Simulation summary

rev-vdW-DF2 predicts that the elementary step CH₃N* + * → CH₃* + N* on NiAl(100) with Al termination has a C-N bond length in the transition state (breaking bond) of 2.07 angstrom, an abs(ν_imag) at the TS, rigid slab of 589 cm⁻¹, a Bader charge on the adsorbate in the transition state (net) of -2.04 e and a ZPE correction to E_a,fwd of -0.15 eV.
rev-vdW-DF2 predicts that the reaction CH3NH* → CH3* + NH* on Al/Cu-terminated θ-CuAl2(101) has a C-N bond length in the transition state (breaking bond) of 2.24 angstrom, an abs(ν_imag) at the TS, rigid slab of 477 cm⁻¹, a Bader charge on the adsorbate in the transition state (net) of -1.31 e and a ZPE correction to E_a,fwd of -0.17 eV.